DFT results

Formula; Symmetry; Method; Result; expt.
plutonium hexaboride; No. 221; DFT-r2SCAN; "mean linear thermal expansion (1000 K) 8.1 ppm/K; mean linear thermal expansion (1300 K) 8.4 ppm/K"; -
Ni2MnAl; Fm-3m; DFT-r2SCAN; "mean linear thermal expansion (100 K) 5.0 ppm/K; mean linear thermal expansion (200 K) 8.7 ppm/K; mean linear thermal expansion (300 K) 9.9 ppm/K; mean linear thermal expansion (400 K) 10.4 ppm/K; mean linear thermal expansion (500 K) 10.6 ppm/K; mean linear thermal expansion (700 K) 10.9 ppm/K"; -
L12 titanium trialuminide; -; DFT-r2SCAN; "mean linear thermal expansion (100 K) 4.7 ppm/K; mean linear thermal expansion (200 K) 9.5 ppm/K; mean linear thermal expansion (300 K) 11.1 ppm/K; mean linear thermal expansion (400 K) 11.8 ppm/K; mean linear thermal expansion (500 K) 12.1 ppm/K; mean linear thermal expansion (700 K) 12.5 ppm/K"; TiAl3 (I4/mmm): linear thermal expansion coefficient 13.5 10⁻⁶/K
InAlN2; No. 26; DFT-r2SCAN; "mean linear thermal expansion (100 K) 0.5 ppm/K; mean linear thermal expansion (200 K) 2.2 ppm/K; mean linear thermal expansion (300 K) 3.7 ppm/K; mean linear thermal expansion (400 K) 4.5 ppm/K; mean linear thermal expansion (500 K) 5.0 ppm/K; mean linear thermal expansion (700 K) 5.5 ppm/K"; -